Computed values

* the gas-phase dissociative ionization e⁻ + ReO(OMe) → Re(OMe) + O⁺ + 2 e⁻: r²SCAN-D4//ωB97X-D3(BJ) (remark: not checked against measurements) thermochemical threshold energy at 0 K 21.17 eV
* rutile TiO₂ with 2 Ti replaced by Al and 2 O by Cl in a supercell of 8 formula units, lowest-energy configuration in the search, zero-stress geometry, symmetry Cm, a ≤ b along the parent rutile axes: DFT (LDA) (remark: not checked against measurements; the cell is polar, so this may be a frozen ferroelectric's response; undoped rutile TiO2 comes out much too soft; includes local shifts around the defects) ionic polarization from formal charges 22.9 μC/cm²
* thermal atomic layer deposition of ruthenium on Ru(0001) with (ethylbenzene)(1,3-butadiene)ruthenium (EBBDRu) as the precursor and H₂ as the co-reactant, doses: 10 Pa for 2 s then 100 Pa for 10 s, with 5 s purges, PhEt: ethylbenzene: a mean-field microkinetic model on r²SCAN+rVV10//rev-vdW-DF2 (worse than guessing on published processes) (remark: this model missed its lab check; the precursor already loosens a ligand as it lands; the model has no sink for the precursor's carbon, so any that stays limits growth; self-limited growth) net Ru growth per cycle (400 °C) 1.5 atoms/nm²
* clean W(110) surface, reaction Mo(CO)6 → Mo(CO)5* + CO*, 1.13 nm² supercell: RPBE//r²SCAN+rVV10 (remark: r2SCAN+rVV10 missed its lab check on barriers; from a constrained structure, not a true saddle) transition-state energy (relative to the separated reactants) -2.34 eV
* Si(100)-(2×1) passivated with one H per dimer atom, in which 1.7 H/nm² have been swapped for I, removal of one surface atom as SiI2(g), 1.18 nm² surface cell: RPBE//r²SCAN+rVV10 (remark: not checked against measurements; an upper bound) removal energy (at the easiest site found, with any ligands taken from the surface) 4.86 eV
* elementary step CH₃CH₂CH₂CH₂* + * → CH₃CH₂CH₂CH* + H* on Mo₃Si(110) with Si termination: RPBE//rev-vdW-DF2 activation barrier from the adsorbed reactant 0.97 eV
* amorphous multicomponent oxide with In, Ga and Zn cations in a mole ratio of 5:1:3, In atom (with a share of the trapped electrons; neighbours O at 2.17, 2.19 and 2.27 Å; nearest metal Zn at 2.76 Å; 1.35 Å from the defect) at an O vacancy (charge 0; the missing O was bonded to 2 In and 2 Zn; nearest metals In at 1.4 Å, Zn at 1.8 Å, Zn at 2.6 Å, In at 2.6 Å and Zn at 3.1 Å): DFT-r2SCAN (remark: such values missed their lab check, which had only other elements; a learned potential made the glass) quadrupole coupling C_Q of ¹¹⁵In 251 MHz, field-gradient asymmetry η 0.33
* amorphous InGaZnO₄ (a-InGaZnO₄), O atom (neighbours Zn at 1.85 Å (which has 3 O), Zn at 1.97 Å (5 O), In at 2.09 Å (5 O); 2.97 Å from the defect) at an O vacancy (charge +2; the missing O was bonded to 2 In, 1 Ga and 1 Zn; nearest metals Zn at 2.5 Å, In at 2.5 Å, Ga at 2.7 Å, In at 2.8 Å and Zn at 3.1 Å), broadening width 1 eV, energies corrected to reproduce the experimental peak in ZnO: LAK with a full core hole on r²SCAN geometries (remark: such values missed their lab check; a learned potential made the glass) onset of the O K-edge absorption (where the cross-section reaches 0.25 Mb) 531.36 eV, centroid of the O K-edge absorption (over 528 to 548 eV) 538.71 eV, peak energy of the O K-edge absorption (1st of 4 peaks) 533.4 eV, peak energy of the O K-edge absorption (2nd of 4 peaks) 536.9 eV, peak energy of the O K-edge absorption (3rd of 4 peaks) 542.8 eV, peak energy of the O K-edge absorption (4th of 4 peaks) 546.3 eV
* an adlayer of Me-amd on Al/Ni-terminated NiAl(110), 1.64 nm² cell, Me-amd: N,N'-dimethylacetamidinate: r²SCAN+rVV10//rev-vdW-DF2 (remark: not checked against measurements; the surface itself rearranges; at best metastable in rev-vdW-DF2; a forced packing, past saturation) mean formation energy per adsorbate (4.9 per nm², against CH4(g), NH3(g) and H2(g)) 5.39 eV
* gaseous IrMeF2⁺, quartet, cation of: difluoro(methyl)iridium: ωB97M-V//ωB97X-D3(BJ) (remark: the doublet is spin-contaminated, so the true gap may differ much) electronic energy of the doublet relative to the quartet 0.35 eV
* isolated system of one neutral rhenium atom and one neutral mercury atom, spin treatment: unrestricted, state: lowest found: scalar-relativistic r²SCAN net number of unpaired spins (1.6 Å apart) 3, net number of unpaired spins (1.8 Å apart) 3, net number of unpaired spins (2 Å apart) 5, net number of unpaired spins (2.2 Å apart) 5, net number of unpaired spins (2.4 Å apart) 5, net number of unpaired spins (2.6 Å apart) 5
* hexagonal cobalt (P6₃/mmc, No. 194), Mo_Co at a basal <a>-type edge dislocation, 1/3⟨11-20⟩(0001) slip system, line direction ξ = ⟨1-100⟩, 1 defect per 8.7 Å of line length: RPBE distance from Mo to its nearest atom (at the core) 2.52 Å, Löwdin charge of Mo (at the core) -0.11 e, Hirshfeld moment of Mo (at the core) 0.60 μB, distance of its best site from the core's centre 4.3 Å, excess Voronoi volume of its best site in the clean core 6.7 %